Simulation summary

HSE06 on r2SCAN geometries predicts that a Zn atom (bonded to 4 O; 3.51 Å from the defect) at an O vacancy holding two H (charge +2; as one H on metal and a hydroxyl; the missing O was bonded to 2 Ga and 2 Zn; nearest metals Ga at 1.7 Å, Ga at 2.3 Å, Zn at 2.4 Å, Zn at 2.5 Å and Ga at 3.5 Å) in amorphous GaZnO_x (Ga/Zn = 2/1) (remark: such values missed their lab check; a learned potential made the glass) has a ⁶⁷Zn quadrupole coupling C_Q (eQV_zz/h) of -12.4 MHz.
LAK on r2SCAN geometries gives a Zn atom (bonded to 4 O; 1.95 Å from the defect) at an O vacancy (charge +2; the missing O was bonded to 1 In and 4 Zn; nearest metals Zn at 2.0 Å, Zn at 2.1 Å, Zn at 2.3 Å, In at 2.4 Å and Zn at 3.0 Å) in amorphous In-Zn oxide (In:Zn = 1:3) (remark: such values missed their lab check; a learned potential made the glass; includes a lasting rearrangement of the glass) a ⁶⁷Zn quadrupole coupling C_Q (eQV_zz/h) of -21.0 MHz.
HSE06 on r2SCAN geometries gives a Zn atom (bonded to 5 O at 1.99 to 2.14 Å) in amorphous InZnO_x (In/Zn = 1/5) (defect-free, quenched sample 4) (remark: such values missed their lab check; a learned potential made the glass) a ⁶⁷Zn quadrupole coupling C_Q (eQV_zz/h) of -9.0 MHz.
DFT-r2SCAN gives a Zn atom (bonded to 4 O at 1.90 to 2.05 Å) in amorphous In-Ga-Zn-O (In:Ga:Zn = 1:4:1) (defect-free, quenched sample 4) (remark: such values missed their lab check; a learned potential made the glass) a ⁶⁷Zn quadrupole coupling C_Q (eQV_zz/h) of 19.1 MHz and an asymmetry parameter of the nuclear quadrupole interaction of 0.49.